At the r2SCAN molecular dynamics level, the recoil ejection of AlF from the surface of AlN(10-10):F,H (F on each top Al, H on each top N) (kick along the outward normal to the group AlF as a whole, which has 3 Al-N bonds to the surface and whose Al lies 1.56 Å below the highest atom, 0.93 nm² cell at 0 K) (remark: not checked against measurements) shows an estimated outward kinetic energy Ek retained by AlF after ejection by a recoil of 14.74 eV of 0.50 eV and an estimated outward kinetic energy Ek retained by AlF after ejection by a recoil of 16.61 eV of 3.27 eV.